In3AlAs3Sb in No. 6, As(Al)⁰, cell size N_atoms = 32; GGA-PBEsol; computed largest energy gap near the Fermi level: 0.273 eV; computed electronic gap between occupied and empty levels: 0.273 eV
CsCu3S2 in P-3m1, neutral Cu-on-S antisite, 36-atom cell; LC-ωPBE; computed largest energy gap near the Fermi level: 5.512 eV; computed electronic gap between occupied and empty levels: 5.512 eV; net spin magnetization integrated over the cell: 1 μB; largest on-site spin moment: 0.164 μB